DFT results

PBEsol predicts that the (11-20) surface of HfNbC2 [P-6m2] (6.4 Å film) has a surface energy σ of 3.7 J/m².

LDA gives hexagonal KCaCO3F(11-20) [No. 187] (film thickness 12.9 Å) (remark: doubtful: it includes the strain energy of another functional's geometry) a surface energy σ of 0.6 J/m².

PBEsol gives the (001) surface of CsSi [Cmcm] (9.7 Å film) a surface energy σ of 0.4 J/m².

PBEsol predicts that cubic SrBi3(111) [No. 221] (film thickness 11.5 Å) has a surface energy σ of 0.5 J/m².